monoclinic HfO₂, H-Sc pair (Hᵢ–Sc_Hf), charge +1, spin 1/2, about C1 symmetry, nucleus: Hf with 7 O at 2.02 to 2.26 Å, 2.15 Å from the atom with the most spin by HSE06 (remark: the isotropic part lacks core polarization) → ¹⁷⁷Hf Fermi contact hyperfine interaction -19.5 MHz, dipolar ¹⁷⁷Hf hyperfine coupling constant T (A∥ = a_iso + 2T) -0.74 MHz